When a Hf atom (bonded to 5 O at 1.94 to 2.21 Å; 3.8 Å into the amorphous HfO2 from the SiO2/HfO2 interface nearest the channel's upper face) in a stack of HfO2/nitrided SiO2 on Si(001) is calculated with HSE06 (remark: one small model of the interface), the intrinsic-atomic-orbital (IAO) charge of Hf (ground state) is 1.53 e.